DFT results

According to HISS, Ti3MoCo2(101) (space group P4/mmm, no. 123) (8.6 Å film) has a calculated band gap of 0.0 eV. According to MS0, Sr4S3(10-11) (space group R-3m, no. 166) (10.9 Å film) has a calculated band gap of 0.0 eV. At the HSE06 level, V10Mo (space group C2/m, no. 12) shows a calculated band gap of 0.0 eV. At the HSE06 level, the (11-20) surface of BaIrSbO6 (space group P312) (10.6 Å film) shows a calculated band gap of 1.5 eV. At the r2SCAN+D3(BJ)-ATM level, Ba5Bi2O2(010) (space group C2/m, no. 12) (5.5 Å film) (remark: doubtful: the gap is so narrow that the bands may be crossed or inverted) shows a calculated band gap of 0.1 eV. According to PBEsol+DMFT, Fe3CoPtNi3 (space group Pmm2) has a calculated band gap of 0.0 eV. According to HSE06+D3(BJ), an isolated sheet of GaAl2Te3 (space group C2/m, no. 12) (1 layer) has a calculated band gap of 2.4 eV. At the HSE06 level, a sheet of ZrSnS4 shows a calculated band gap of 1.2 eV. At the vdW-DF3-opt1 level, Nb4Pt5 (space group I4/mmm, no. 139) shows a calculated band gap of 0.0 eV. According to MS-PBEl, Ba2Pd4As2BiSb (space group Cmcm, no. 63) has a calculated band gap of 0.0 eV. According to PBEsol+D3(BJ), AgPb2ClBr4(100) (space group C2/m, no. 12) (17.8 Å film) has a calculated band gap of 1.8 eV. At the M05 level, wakefieldite (yttrium vanadate) shows a calculated band gap of 5.5 eV. Measurements on YVO4 (I41/amd) find a band gap of 3.7 eV (host lattice of activated phosphor).